Simulation summary

compound & symmetry & theory & remark & result \\
\hline
Cu₂Rh₄Zr₅Hf & I4mm & PET-MAD-S 1.6 (machine-learned potential) & - & G_Hill 19.02 GPa; Young's modulus E in the Hill approximation 54.39 GPa; highest Γ-point phonon frequency of the simulation cell 190.9 cm-1; energy relative to the composition-weighted average of Hf₃Rh₂Cu and Zr₃Rh₂Cu in their P4/mmm forms 1.555 meV atom⁻¹; Voigt-Reuss-Hill Poisson ratio ν_VRH 0.430; longitudinal sound speed in the polycrystalline material 4.095 km s⁻¹ \\
TiPtO4 & I41md & SevenNet-l3i5 (machine-learned potential) & - & G_Hill 72.14 GPa; Young's modulus E in the Hill approximation 195.5 GPa; elastic stiffness constant C11 403.3 GPa; elastic stiffness constant C12 44.40 GPa; elastic stiffness constant C13 190.1 GPa; elastic stiffness constant C33 406.1 GPa \\
In₂Rh & P4/mmm & PET-OMat-S (machine-learned potential) & - & G_Hill 34.76 GPa; Young's modulus E in the Hill approximation 91.82 GPa; elastic stiffness constant C11 146.3 GPa; elastic stiffness constant C12 30.91 GPa; elastic stiffness constant C13 66.90 GPa; elastic stiffness constant C33 154.3 GPa \\
In3AlSe6 & R3 & MACE-MPA-0 (machine-learned potential) & - & G_Hill 12.15 GPa; Young's modulus E in the Hill approximation 34.07 GPa; elastic stiffness constant C11 88.20 GPa; elastic stiffness constant C12 59.96 GPa; elastic stiffness constant C13 36.89 GPa; elastic stiffness constant C33 83.48 GPa \\
BeLi₂Si & F-43m & PET-OMat-S (machine-learned potential) & - & G_Hill 52.33 GPa; Young's modulus E in the Hill approximation 123.8 GPa; elastic stiffness constant C11 118.3 GPa; elastic stiffness constant C12 38.37 GPa; elastic stiffness constant C44 62.66 GPa; Voigt-Reuss-Hill Poisson ratio ν_VRH 0.183 \\
LaCaN₄ & C2 & PET-OMAD-S (machine-learned potential) & - & G_Hill 17.58 GPa; Young's modulus E in the Hill approximation 48.60 GPa; Voigt-Reuss-Hill Poisson ratio ν_VRH 0.382; longitudinal sound speed in the polycrystalline material 4.434 km s⁻¹; aggregate shear-wave velocity VS 1.938 km s⁻¹; ΘD (elastic) 271.0 K \\
BiLuRa₂O₆ & Fm-3m & DFT (r2SCAN) & - & G_Hill 82.04 GPa; Young's modulus E in the Hill approximation 203.3 GPa; Voigt-Reuss-Hill Poisson ratio ν_VRH 0.239; longitudinal sound speed in the polycrystalline material 4.973 km s⁻¹; aggregate shear-wave velocity VS 2.912 km s⁻¹ \\
ZnAgRuV & F-43m & MACE-MPA-0 (machine-learned potential) & doubtful: the cell is unstable against strain in DFT & G_Hill 19.63 GPa; Young's modulus E in the Hill approximation 56.46 GPa; elastic stiffness constant C11 167.1 GPa; elastic stiffness constant C12 145.6 GPa; elastic stiffness constant C44 29.34 GPa; Voigt-Reuss-Hill Poisson ratio ν_VRH 0.438 \\